| Crystal | Case | Theory | Remark | Result |
|---|---|---|---|---|
| LaGaO3(110) (Pnma) covered by Ta2N(10-10) (P-31m) | - | r²SCAN+rVV10 | - | shortest interfacial contact distance 1.96 Å; interface dipole potential step ΔV 1.32 eV |
| interstitial F at the Mo(110)/4H-SiC(0001) interface | 1.22×10¹⁴ per cm² | HSE06 hybrid DFT | another sort of site lies lower; the cell has a built-in field; a lone dopant may differ; an idealized interface; the same calculation in r2SCAN failed its lab check on Si and Ge | n-type Schottky barrier Φ_Bn 1.80 eV; hole barrier height 1.34 eV |
| C2/c Ta2O5(111) on I41/a CaMoO4(112) | - | r²SCAN+rVV10 with HSE06 band edges | - | valence band offset (Ta2O5 relative to CaMoO4) 0.94 eV; conduction band offset (Ta2O5 relative to CaMoO4) 0.81 eV |
| PtGa2 on H-terminated diamond(111) | - | r2SCAN meta-GGA | - | γ_int -0.16 J/m² |